Simulation summary

Crystal & Symmetry & System & Method & Mask's best-focus shift between two pitches [nm] & Photomask dense-line image contrast [%] \\
\hline
Co17Al15 & Fm-3m & gap: HSE06 & Meep, on r2SCAN & 5.1 & 97.6 \\
YMgGa intermetallic & P63/mmc & gap: HSE06 & Meep, on r2SCAN & 16.2 & 93.1 \\